{"compound": "1T-HfS2", "space_group": "P-3m1", "method": "r²SCAN", "mean electron mass [m_e]": 0.61}
{"compound": "Ba3CaF4Cl4", "space_group": "I4mm, #107", "system": "neutral Ba monovacancy (V_{Ba}) (site 1 of 2), relative to the pure elements, supercell of 24 atoms", "method": "WC", "remark": "doubtful: it includes the strain energy of another functional's geometry", "defect formation energy [eV]": 8.93}
{"compound": "Cs2TeBr3Cl3", "space_group": "Fmm2, #42", "method": "PBE+D3(BJ)", "hole mass (harmonic mean over directions) [m_e]": 1.624, "energy of mixing from Cs2TeCl6 and Cs2TeBr6 in the Fm-3m structure [meV/atom]": 3.766}
{"compound": "CdZnS2", "space_group": "P3m1, #156", "system": "(11-20) slab, film 3.9 angstroms in thickness", "method": "PBE0@PBE", "computed smallest direct gap [eV]": 4.482}